crystal & system & functional & remark & result \\
\hline
AlEt3 adsorbed on Si(100)-(2×1), with one OH and one H on each dimer, and every OH on the same side of the row & molecular adsorption, coverage 0.85 nm⁻² & ωB97M-V//r2SCAN+rVV10 & not checked against measurements; counts from the monomer, though the vapour can be largely dimers & adsorption energy (negative if bound) -1.50 eV \\
clean ($\bar{1}$11) facet of m-HfO$_{2}$ & reaction Hf* + TaF5(g) → [1 Ta in Hf's place, with 1 F adsorbed]* + HfF4(g) at a top Hf atom (originally bonded to 6 O), cell area 1.31 nm² & rev-vdW-DF2//r2SCAN+rVV10 & not checked against measurements & reaction energy of the conversion -0.67 eV \\
amorphous Ga-Zn-O with Ga:Zn = 1:5 & O atom (bonded to 1 Ga and 3 Zn; 3.35 Å from the defect) at an O vacancy holding one H (charge +1; as H on metal; the missing O was bonded to 4 Zn; nearest metals Zn at 1.7 Å, Zn at 2.1 Å, Zn at 2.7 Å, Zn at 2.7 Å and Ga at 3.2 Å) & r²SCAN & such values missed their lab check; a learned potential made the glass & quadrupole coupling C_Q of ¹⁷O -2.25 MHz; field-gradient asymmetry η 0.67 \\
methylated a-SiO$_{2}$ (SiOCH model) with 2.8 Si-CH$_{3}$ and 1.4 OH per nm² & reaction AcOH → OAc* + H* (by O-H scission, opening one of the surface's Si-O bonds; AcOH = acetic acid), supercell area of 1.45 nm² & ωB97M-V//r2SCAN+rVV10 & r2SCAN+rVV10 missed its lab check on barriers; one patch of a glass that a learned potential made; the slab may have a lower form & transition-state energy (relative to the separated reactants) 0.75 eV \\
amorphous organosilicate dielectric (SiCOH) averaging 0.33 methyl groups per silicon atom (simulated as Si$_{30}$C$_{10}$O$_{55}$H$_{30}$) & one HCl molecule, site of lowest insertion energy in one supercell, nearest atom of the unperturbed glass 2.85 Å from its center, tightest contact H–O 1.98 Å & r2SCAN+rVV10 & not checked against measurements; the glass is a bond-switching model & solution energy (from the free gas, negative if bound) -0.43 eV; zero-point correction to the solution energy 0.04 eV \\
an O vacancy with added 2 F near the interface of amorphous SiO2 on amorphous InGaZnO4 & 6.4 Å into the amorphous InGaZnO4 from interface 1 & HSE06 & one site in one model; a nearby site is lower; a lower state of another sort isn't counted; a lower structure may be missing; not checked against measurements & binding energy (positive if bound) relative to 2 separate atoms of interstitial F 5.1 Å into the amorphous InGaZnO4 (Fermi level at the VBM of amorphous InGaZnO4) -3.32 eV; binding energy (positive if bound) relative to 2 separate atoms of interstitial F 5.1 Å into the amorphous InGaZnO4 (Fermi level at mid-gap of amorphous InGaZnO4) 1.93 eV; binding energy (positive if bound) relative to 2 separate atoms of interstitial F 5.1 Å into the amorphous InGaZnO4 (Fermi level at the CBM of amorphous InGaZnO4) 2.74 eV \\
α-PbO$_{2}$-structured TiO$_{2}$ with 1 Ti replaced by Dy and 1 O replaced by F in a cell of 8 formula units & most stable configuration found, fully relaxed cell & GGA-PBEsol & the same calculation in r2SCAN+rVV10 missed its lab check; the α-PbO2-type cell is partly reconstructed; these methods wrongly put other TiO2 phases below rutile; the α-PbO2-type cell's phonons weren't tested & energy relative to the rutile phase -32.2 meV per formula unit \\
gaseous Pd(allyl)⁻ & singlet, rearranged, anion of: (allyl)palladium & ωB97X-D3(BJ) & - & zero-point energy 1.847 eV \\